First-principles data

When monoclinic SrCaLa₂Te₄ (P2/m) is calculated with r²SCAN+rVV10, the interband ε2 (0.5 eV) is 1.6, the interband ε2 (0.75 eV) is 6.7, the interband ε2 (1 eV) is 1.8, the interband ε2 (1.25 eV) is 1.5, the interband ε2 (1.5 eV) is 2.7 and the interband ε2 (2 eV) is 1.9.

We ran r²SCAN on monoclinic YPd₄Sn (C2/m) and found that its interband ε2 (3 eV) is 11 and its interband ε2 (5 eV) is 8.1.

When Rh5Ir2Pt (I4/mmm) is calculated with r²SCAN, the interband ε2 (0.5 eV) is 235, the interband ε2 (0.75 eV) is 89, the interband ε2 (1 eV) is 59, the interband ε2 (1.25 eV) is 49, the interband ε2 (1.5 eV) is 44 and the interband ε2 (2 eV) is 32.

When orthorhombic AgPSe (Pnma) is calculated with r²SCAN, the interband ε2 (0.5 eV) is 1.5, the interband ε2 (0.75 eV) is 1.3, the interband ε2 (1 eV) is 1.8, the interband ε2 (1.25 eV) is 1.6, the interband ε2 (1.5 eV) is 2.4 and the interband ε2 (2 eV) is 5.2.

We ran r²SCAN on orthorhombic MnRu₃Al₂ (Cmmm) and found that its interband ε2 (3 eV) is 20 and its interband ε2 (5 eV) is 8.0.

When monoclinic Sr₂Rh₂Al (C2/c) is calculated with r²SCAN, the interband ε2 (0.5 eV) is 51, the interband ε2 (0.75 eV) is 33, the interband ε2 (1 eV) is 18, the interband ε2 (1.25 eV) is 17, the interband ε2 (1.5 eV) is 17 and the interband ε2 (2 eV) is 17.

We ran r²SCAN on tetragonal Li₂ZnSn₂ (I4₁/amd) and found that its interband ε2 (0.5 eV) is 7.4, its interband ε2 (0.75 eV) is 19, its interband ε2 (1 eV) is 21, its interband ε2 (1.25 eV) is 17, its interband ε2 (1.5 eV) is 19 and its interband ε2 (2 eV) is 24.

When SrNiSn3 (Pmn21) is calculated with r²SCAN, the interband ε2 (3 eV) is 14 and the interband ε2 (5 eV) is 5.9.

When La3Ni2B2N3 (I4/mmm) is calculated with r²SCAN, the interband ε2 (0.5 eV) is 24, the interband ε2 (0.75 eV) is 5.5, the interband ε2 (1 eV) is 1.8, the interband ε2 (1.25 eV) is 1.2, the interband ε2 (1.5 eV) is 4.2 and the interband ε2 (2 eV) is 6.4.

We ran r²SCAN on tetragonal La₂RhPt₃Sb₄ (P-4m2) and found that its interband ε2 (3 eV) is 11 and its interband ε2 (5 eV) is 8.3.

When Mg2Ag3Au4 (C2/m) is calculated with r²SCAN, the interband ε2 (0.5 eV) is 94, the interband ε2 (0.75 eV) is 77, the interband ε2 (1 eV) is 35, the interband ε2 (1.25 eV) is 17, the interband ε2 (1.5 eV) is 10 and the interband ε2 (2 eV) is 5.3.

When hexagonal Co (P6/mmm) is calculated with r²SCAN, the interband ε2 (3 eV) is 16 and the interband ε2 (5 eV) is 3.9.

When LaRuZn3 (P21/m) is calculated with r²SCAN, the interband ε2 (3 eV) is 18 and the interband ε2 (5 eV) is 7.4.

When hexagonal HfZr₂B₆ (P6/mmm) is calculated with r²SCAN, the interband ε2 (3 eV) is 14 and the interband ε2 (5 eV) is 8.1.

When monoclinic Sr₃ScZr₂As₆ (C2/m) is calculated with r²SCAN+rVV10, the interband ε2 (0.5 eV) is 17, the interband ε2 (0.75 eV) is 8.5, the interband ε2 (1 eV) is 11, the interband ε2 (1.25 eV) is 14, the interband ε2 (1.5 eV) is 13 and the interband ε2 (2 eV) is 12.

We ran r²SCAN on orthorhombic Ca₂Cu₃ (Immm) and found that its interband ε2 (0.5 eV) is 77, its interband ε2 (0.75 eV) is 46, its interband ε2 (1 eV) is 23, its interband ε2 (1.25 eV) is 17, its interband ε2 (1.5 eV) is 14 and its interband ε2 (2 eV) is 8.3.